Calculated properties

monoclinic Cd16ZnBe7O24 (space group Pm) / r²SCANh / calculated bandgap 1.91 eV
tetragonal indium monosulfide (InS) (space group I4/mmm), As_{i} center / the study of a defect (r²SCAN, against HSE06's band edges) / defect formation enthalpy at mid-gap EF under the growth conditions most favourable to the defect 2.83 eV / interstitial formation energy at mid-gap (elemental reference) 2.18 eV
hexagonal Zr5Sn3 (space group P63/mcm), (10-12) slab / r2SCAN meta-GGA / E_surf 1.56 J/m^2
rhombohedral Li4Sc2O5 (space group R3m) / the study of doping limits (r²SCAN, against HSE06's band edges) / p-type Fermi-level pinning energy above the valence-band maximum 1.53 eV / CBM energy minus n-type Fermi-level pinning energy 1.20 eV / lower of the n-type and p-type doping limits 1.20 eV
C54-titanium disilicide / r²SCAN, harmonic / r2SCAN wavenumber of the lowest Γ-point optical phonon (negative when imaginary) 197 cm^-1 / largest vibrational wavenumber at the Brillouin-zone centre (r2SCAN, LO shift omitted) 442 cm^-1 / DFT (r2SCAN) frequency of the lowest-lying period-doubling lattice mode (imaginary taken as negative) 125 cm^-1 / frequency of the leading phonon instability in r²SCAN (negative, 0 if no mode is unstable) 0 cm^-1 / maximum phonon energy ħω_max (r²SCAN) 442 cm^-1 / mode-averaged phonon frequency ω_avg from the r2SCAN meta-GGA 281 cm^-1
orthorhombic nickel monosilicide (NiSi) (space group Pmmn), (110) slab / r2SCAN meta-GGA / r2SCAN-calculated energy of nondissociative adsorption of H2O -0.19 eV
monoclinic Ag3InF7 (space group Cm) / r²SCAN+rVV10 / calculated bandgap 0.00 eV
rhombohedral Ba2Sr(PO4)2 (space group R-3m) / r2SCAN meta-GGA / shear modulus μ 39 GPa / Young's modulus 101 GPa
monoclinic LiPd2Sb2 (space group C2/m) / r2SCAN meta-GGA / volumetric mass density 7.86 g/cm^3 / energy relative to competing phases 34 meV/atom / cohesive energy Ec 3.48 eV per atom / electronic density of states at the Fermi level N(EF) 0.27 per eV per atom
orthorhombic zinc germanium nitride, Zn_{i} center / the study of a defect (r²SCAN, against HSE06's band edges, with one trapped carrier's self-interaction removed) / defect formation enthalpy at mid-gap EF under the growth conditions most favourable to the defect 3.64 eV / interstitial formation energy at mid-gap (elemental reference) 3.64 eV
trigonal barium zinc niobate (Ba3ZnNb2O9) (space group P-3m1), v_{Nb}⁰ center / r2SCAN meta-GGA / change in net magnetic moment per vacancy 1 Bohr magnetons
triclinic Zr6CuO (space group P-1) / r²SCAN+rVV10 / magnetic moment 0.00 Bohr magnetons per atom
orthorhombic Ca4Au3Bi (space group Pmm2) / r²SCAN+rVV10 / volumetric mass density 7.48 g/cm^3 / energy relative to competing phases 69 meV/atom / cohesive energy Ec 3.68 eV per atom / electronic density of states at the Fermi level N(EF) 0.38 per eV per atom
orthorhombic AgSc6S4 (space group Cmcm) / r2SCAN meta-GGA / magnetic moment 0.00 Bohr magnetons per atom
orthorhombic TbNiGa4 (space group Cmcm) / r2SCAN meta-GGA / V/N 16.8 Å3/atom
orthorhombic neodymium metaphosphate (NdP3O9) (space group C2221) / HSE06 with spin-orbit coupling where it matters, at 300 K (remark: without spin-orbit coupling) / electron density-of-states effective mass (HSE06) 0.60 m_0